triclinic triarsenic acid (P-1), p-type transport / r2SCAN + spin-orbit coupling (remark: The holes are so heavy that they may hop rather than move in bands, which the calculation assumes) / Seebeck coefficient S at T = 900 K and doping concentration 1e+18 cm⁻³ 866 μV K⁻¹ / Seebeck coefficient S at T = 900 K and doping concentration 1e+19 cm⁻³ 668 μV K⁻¹ / Seebeck coefficient S at T = 900 K and doping concentration 1e+20 cm⁻³ 469 μV K⁻¹ / Seebeck coefficient S at T = 900 K and doping concentration 1e+21 cm⁻³ 272 μV K⁻¹
Sr5(AsO4)3F (P63/m), holes / r2SCAN + spin-orbit coupling (remark: The holes are so heavy that they may hop rather than move in bands, which the calculation assumes) / Seebeck coefficient S at T = 900 K and doping concentration 1e+18 cm⁻³ 848 μV K⁻¹ / Seebeck coefficient S at T = 900 K and doping concentration 1e+19 cm⁻³ 649 μV K⁻¹ / Seebeck coefficient S at T = 900 K and doping concentration 1e+20 cm⁻³ 451 μV K⁻¹ / Seebeck coefficient S at T = 900 K and doping concentration 1e+21 cm⁻³ 253 μV K⁻¹
cubic BaPtGe (P213), p-type transport / r2SCAN + spin-orbit coupling (remark: The undoped crystal's own electrons and holes change the coefficient by 10 μV/K or more up to 10²¹ per cm³ at 300 K, up to 10²¹ at 600 K and up to 10²¹ at 900 K, and the second set's often at heavier doping and lower temperature too. Those values hang on the overlap, and on giving electrons and holes the same relaxation time. HSE06 gives these bands no gap) / Seebeck coefficient S at T = 900 K and doping concentration 1e+18 cm⁻³ 16 μV K⁻¹ / Seebeck coefficient S at T = 900 K and doping concentration 1e+19 cm⁻³ 16 μV K⁻¹ / Seebeck coefficient S at T = 900 K and doping concentration 1e+20 cm⁻³ 16 μV K⁻¹ / Seebeck coefficient S at T = 900 K and doping concentration 1e+21 cm⁻³ 19 μV K⁻¹
orthorhombic trilithium arsenate (Pmn21), p-type transport / r2SCAN + spin-orbit coupling / Seebeck coefficient S at T = 900 K and doping concentration 1e+18 cm⁻³ 894 μV K⁻¹ / Seebeck coefficient S at T = 900 K and doping concentration 1e+19 cm⁻³ 696 μV K⁻¹ / Seebeck coefficient S at T = 900 K and doping concentration 1e+20 cm⁻³ 498 μV K⁻¹ / Seebeck coefficient S at T = 900 K and doping concentration 1e+21 cm⁻³ 302 μV K⁻¹
monoclinic CaTi2O5 (C2), n-type carriers / HSE06 + spin-orbit coupling / Seebeck coefficient S at T = 900 K and doping concentration 1e+18 cm⁻³ -669 μV K⁻¹ / Seebeck coefficient S at T = 900 K and doping concentration 1e+19 cm⁻³ -471 μV K⁻¹ / Seebeck coefficient S at T = 900 K and doping concentration 1e+20 cm⁻³ -277 μV K⁻¹ / Seebeck coefficient S at T = 900 K and doping concentration 1e+21 cm⁻³ -108 μV K⁻¹
orthorhombic Cu2GeO3 (Imm2), n-type carriers / r2SCAN + spin-orbit coupling (remark: The undoped crystal's own electrons and holes change the coefficient by 10 μV/K or more up to 10¹⁹ per cm³ at 300 K, up to 10²⁰ at 600 K and up to 10²⁰ at 900 K, and the second set's often at heavier doping and lower temperature too. Those values hang on the gap, and on giving electrons and holes the same relaxation time. r2SCAN can close a real gap. HSE06 gives these bands a gap of 1.30 eV) / Seebeck coefficient S at T = 900 K and doping concentration 1e+18 cm⁻³ -92 μV K⁻¹ / Seebeck coefficient S at T = 900 K and doping concentration 1e+19 cm⁻³ -93 μV K⁻¹ / Seebeck coefficient S at T = 900 K and doping concentration 1e+20 cm⁻³ -97 μV K⁻¹
tetragonal ordered Mg0.5Zn0.5Se (I-42d), n-type carriers / HSE06 + spin-orbit coupling / Seebeck coefficient S at T = 900 K and doping concentration 1e+18 cm⁻³ -416 μV K⁻¹ / Seebeck coefficient S at T = 900 K and doping concentration 1e+19 cm⁻³ -226 μV K⁻¹ / Seebeck coefficient S at T = 900 K and doping concentration 1e+20 cm⁻³ -80 μV K⁻¹
orthorhombic palladium disulfide, n-type carriers / HSE06 + spin-orbit coupling / Seebeck coefficient S at T = 900 K and doping concentration 1e+18 cm⁻³ -304 μV K⁻¹ / Seebeck coefficient S at T = 900 K and doping concentration 1e+19 cm⁻³ -507 μV K⁻¹ / Seebeck coefficient S at T = 900 K and doping concentration 1e+20 cm⁻³ -324 μV K⁻¹ / Seebeck coefficient S at T = 900 K and doping concentration 1e+21 cm⁻³ -146 μV K⁻¹